PBEsol predicts that P in place of Ru at the Σ = 7 (321) symmetric tilt grain boundary (tilt axis [-111]) in CsCl-type RuAl (one impurity atom per 1.00 nm²) (remark: not checked against measurements) has a segregation energy from a substitutional site in bulk RuAl (negative if bound) (most stable site) of -1.31 eV.